First-principles data

Q: What does LAK on r2SCAN geometries give for an In atom (bonded to 5 O at 2.13 to 2.22 Å) in amorphous indium-zinc oxide (1:3 In:Zn) (defect-free, quenched sample 1) (remark: such values missed their lab check, which had only other elements; a learned potential made the glass)?
A: The quadrupole coupling C_Q of ¹¹⁵In is 203 MHz.

Q: What does r2SCAN+rVV10 give for the reaction C4H11OSi* + H2O → SiMe3(OMe) + OH* at a full inhibitor layer of methoxytrimethylsilane (bound by SiMe3(OMe) → SiC4H11O* + ½ H2; 2.5 per nm²) on bare Ru(0001) (1.57 nm² cell) (remark: some of the layer's molecules broke further as it was packed)?
A: The Bader charge of the reacting C atom at the transition state is -1.16 e and the Bader charge of the reacting H atom at the transition state is 0.47 e.

Q: What does PBEsol + Landauer transport give for the Σ9 (552)/(-1-12)[1-10] asymmetric tilt grain boundary in CsCl-type IrAl (remark: the same calculation in r2SCAN missed its lab check on pure metals' clean boundaries; may not be converged)?
A: The specific resistance is 9.86 fΩ m², the mean electron reflection probability is 76.3 % and the Landauer conductance per area is 0.07736 ×10¹⁵ S/m².

Task: estimate the binary-encounter-Bethe (BEB) theory on Hartree-Fock orbitals with an ωB97M-V threshold result for gaseous Pd(allyl)2 (name: bis(allyl)palladium) (remark: not checked against measurements; Hartree-Fock's electronic state may differ from DFT's).
Answer: total electron-impact ionization cross section at 50 eV 18.8 Å², total electron-impact ionization cross section at 70 eV 20.0 Å², total electron-impact ionization cross section at 100 eV 19.6 Å², total electron-impact ionization cross section at 200 eV 15.8 Å², total electron-impact ionization cross section at 500 eV 9.41 Å² and total electron-impact ionization cross section at 1000 eV 5.74 Å²

Q: What does r²SCAN give for monoclinic HfO₂ (space group P2₁/c)?
A: The distance from Hf to O (the 5th nearest O) is 2.15 Å, the stretching force constant between Hf and O (the 5th nearest O) is 3.6 eV/Å², the distance from Hf to O (the 6th nearest O) is 2.22 Å, the stretching force constant between Hf and O (the 6th nearest O) is 0.2 eV/Å², the distance from Hf to O (the 7th nearest O) is 2.24 Å and the stretching force constant between Hf and O (the 7th nearest O) is 1.1 eV/Å².

Q: What does transition-state theory on rev-vdW-DF2//r2SCAN+rVV10 give for the reaction Hacac → C5H7O2* + H* (by C-H scission; Hacac = acetylacetone (enol)) on clean Mo(110) surface (1.12 nm² cell, gas at 10 Pa) (remark: this method missed its lab check on sticking probabilities)?
A: The log10 of the net rate per site in s⁻¹, ignoring competing reactions (150 °C) is 4.4, the log10 of the net rate per site in s⁻¹, ignoring competing reactions (250 °C) is 4.4, the log10 of the net rate per site in s⁻¹, ignoring competing reactions (350 °C) is 4.3 and the log10 of the net rate per site in s⁻¹, ignoring competing reactions (450 °C) is 4.3.

Q: What does r2SCAN+rVV10 give for single Zr atom on freestanding 1H-phase MoS₂ monolayer with both S atoms removed from each of two neighbouring columns (remark: not checked against measurements; a trap on the path costs more to leave; assumes that the spin changes freely; leaving the opening costs more)?
A: The barrier to pass through the sheet from where it lands is 2.39 eV.

Task: estimate the RPBE-D3//r2SCAN+rVV10 result for GaEt3 adsorbed on bare bixbyite In2O3(111) (coverage 0.56 per nm², intact) (remark: not checked against measurements).
Answer: adsorption energy (negative if bound) -1.19 eV

Task: estimate the r2SCAN + T-matrix and Boltzmann transport result for substitutional Ge on the Ga site in As1 Ga1 (charge +1, no free-carrier scattering, 1e20 defects/cm³) (remark: this method missed its lab check on dopants that give free carriers; the defect's scattering is probably a little low).
Answer: lattice thermal conductivity at 200 K 63.6 W/(m K), lattice thermal conductivity at 400 K 29.1 W/(m K) and lattice thermal conductivity at 600 K 18.3 W/(m K)

Q: What does r²SCAN give for As on Zn's site in wurtzite ZnO (space group P63mc)?
A: The distance from the As atom to its nearest neighbour, O (charge +3) is 1.72 Å, the displacement of the As atom from the lattice site (charge +3) is 0.01 Å, the distance from the As atom to its nearest neighbour, O (charge +1) is 1.85 Å and the displacement of the As atom from the lattice site (charge +1) is 0.13 Å.

Task: estimate the r2SCAN+rVV10 result for a 2-atom W cluster on bare WC(0001), ending in W (lowest form found, unreacted with the surface) (remark: this method missed its lab check).
Answer: binding energy per atom against isolated adatoms (positive if bound) 0.20 eV, energy to detach one atom as an isolated adatom 0.40 eV, energy per atom relative to the bulk metal 2.02 eV and binding energy per atom against free atoms (positive if bound) 6.33 eV

Task: estimate the B3LYP-D4/C-PCM result for the third intermediate in the aqueous cleavage of the Ge-N bond of Ge(OH)3-NH2 (a cluster model of the oxidised surface of a nitride of Ge) by F⁻ (3 further explicit waters, etchant at 1 mol/L, associative path; at this point: adduct).
Answer: Ge-N distance (bond to the leaving group) 2.098 Å, Ge-F distance (new bond) 1.890 Å and angle between the new bond and the bond to the leaving group 169 degrees

Q: What does r2SCAN+rVV10 give for NH₃ on an a-SiO₂ slab with a surface density of 4.1 F per nm² (coverage 0.69 per nm², intact) (remark: one small patch, and a learned potential made the glass; the surface is metastable, as it has a lower form)?
A: The deformation energy of the surface is 1.05 eV, the deformation energy of the adsorbate is 0.00 eV, the interaction energy of the deformed adsorbate and surface is -1.65 eV, the nonlocal dispersion term of the adsorption energy is -0.11 eV, the zero-point energy change on adsorption is 0.16 eV and the highest harmonic wavenumber of the adsorbate is 3577 cm-1.

Task: estimate the RPBE on r2SCAN geometries result for interstitial Ta in amorphous WN (relaxed from the largest voids, mean over sites) (remark: not checked against measurements; a learned potential made the glass).
Answer: solution energy (against bulk Ta) -0.82 eV

Q: What does r2SCAN+rVV10//rev-vdW-DF2 give for the sublimation 1/2 Ga2(OSiMe3)2H4(s) → GaC3H11OSi(g) (molecular crystal, space group C2/c, 2 formula units per primitive cell, hypothetical packing copied from the Al analogue) (remark: the same calculation in rev-vdW-DF2 missed its lab check on differences between like compounds)?
A: The static sublimation energy (no vibrations) is 147.1 kJ/mol and the sublimation enthalpy at 298 K (estimated as the static energy minus 2RT) is 142.1 kJ/mol.

Q: What does detailed balance with unit sticking on RPBE//rev-vdW-DF2 give for HCHO adsorbed on Al-terminated theta-CuAl₂(001) (remark: the same calculation in rev-vdW-DF2 missed its lab check on binding energies)?
A: The log10 of the desorption rate constant in s⁻¹ (200 °C) is -1.7, the log10 of the desorption rate constant in s⁻¹ (300 °C) is 1.6 and the log10 of the desorption rate constant in s⁻¹ (400 °C) is 3.9.

Task: estimate the HISS result for V_O + H + F near the a-SiO₂/a-InGaZnO₄ interface (model 2) (0.5 Å into the amorphous InGaZnO4 from interface 1) (remark: one site in one model; includes a wider rearrangement of the stack; a lower structure may be missing; not checked against measurements).
Answer: passivation reaction energy (negative if exothermic) exchanging atoms with H2 molecules and F2 molecules (Fermi level at mid-gap of amorphous InGaZnO4) -5.46 eV and passivation reaction energy (negative if exothermic) from HF (Fermi level at mid-gap of amorphous InGaZnO4) -2.41 eV

Task: estimate the r²SCAN result for Ce-doped tetragonal ZrO₂ (P42/nmc) with 6.25% of the cation sites substituted (clamped to the polar phase's (111) plane at +3% biaxial strain, in its own lowest orientation, one quasi-random Zr30Ce2O64 cell) (remark: not checked against measurements; the tetragonal cell is distorted, and is tetragonal only on average).
Answer: mean optical permittivity 5.14

Task: estimate the r²SCAN result for HfO₂:Nd (Pca2₁, 18.8% cation-site substitution, 4.69% of O sites vacant for charge balance) (stress-free, one quasi-random Hf26Nd6O61 cell) (remark: not checked against measurements; the polar phase is strongly distorted).
Answer: lattice constant a 5.285 Å, lattice constant b 5.130 Å and lattice constant c 5.179 Å

Q: What does r²SCAN give for an O atom (bonded to 4 In; 2.79 Å from the defect) at interstitial H (charge -1; as H on metal; nearest metals Zn at 1.7 Å, In at 1.9 Å, Zn at 2.3 Å, In at 2.7 Å and In at 3.3 Å) in In-Ga-Zn oxide (amorphous, 3:1:1 metal atomic ratio) (remark: not checked against measurements; a learned potential made the glass; usually not the lowest form at this charge; includes a lasting rearrangement of the glass; without the cell's charged background, about 0.2 eV higher per unit of positive charge; with the core hole its sign may differ)?
A: The initial-state O 1s binding-energy shift (relative to its element's mean in the defect-free film) is 0.04 eV and the initial-state O 1s binding-energy shift (relative to the same atom without the defect) is -0.16 eV.

Task: estimate the B2GP-PLYP-D3(BJ)//ωB97X-D3(BJ) result for gaseous SiPhCl2 (name: dichloro(phenyl)silicon) (remark: not checked against measurements).
Answer: vertical ionization energy 7.86 eV, adiabatic ionization energy 6.73 eV, vertical electron affinity 1.46 eV, adiabatic electron affinity 2.30 eV and anion vertical detachment energy 3.14 eV

Q: What does rev-vdW-DF2 give for the reaction AlCpCl2* → AlCl2* + (Cp)* on Al-terminated γ-TiAl(110)?
A: The Al-C distance in the transition state (breaking bond) is 2.55 Å, the magnitude of the transition state's imaginary frequency (rigid slab) is 19 cm-1, the net Bader charge on the adsorbate in the transition state is -1.41 e and the zero-point correction to the forward barrier is -0.03 eV.

Q: What does ωB97M-V without VV10//ωB97X-D3(BJ) give for gaseous MnI(CO)2 (name: dicarbonyliodomanganese)?
A: The dipole moment is 4.26 D.

Task: estimate the rev-vdW-DF2 result for SiN(C(CH₃)(NCH(CH₃)₂))(CH(CH₃)₂) in the adsorbed state on (111)-oriented copper.
Answer: shortest bond from adsorbate N to surface Cu 2.10 Å, shortest bond from adsorbate Si to surface Cu 2.21 Å, longest C-C bond length within the adsorbate 1.53 Å, longest C-N bond length within the adsorbate 1.49 Å and N-Si bond length within the adsorbate 1.77 Å